First-principles data

DFT-r2SCAN predicts that an In atom (bonded to 5 O; 3.91 Å from the defect) at an O vacancy (charge 0; the missing O was bonded to 1 In, 2 Ga and 1 Zn; nearest metals Ga at 1.5 Å, Ga at 1.7 Å, Zn at 2.2 Å, In at 2.4 Å and Ga at 3.5 Å) in amorphous InGaZnO4 (remark: such values missed their lab check, which had only other elements; a learned potential made the glass) has an indium-115 quadrupolar coupling C_Q of 93 MHz and a quadrupolar asymmetry of 0.71. DFT-r2SCAN predicts that an In atom (bonded to 5 O; to 6 O without the defect; 2.31 Å from the defect) at an O vacancy holding one H (charge +1; as H on metal; the missing O was bonded to 3 In and 1 Ga; nearest metals In at 2.0 Å, In at 2.2 Å, In at 2.3 Å, Ga at 2.8 Å and Zn at 3.2 Å) in a-In–Ga–Zn–O with cation ratio In:Ga:Zn = 3:1:2 (remark: such values missed their lab check, which had only other elements; a learned potential made the glass) has an indium-115 quadrupolar coupling C_Q of -155 MHz and a quadrupolar asymmetry of 0.61.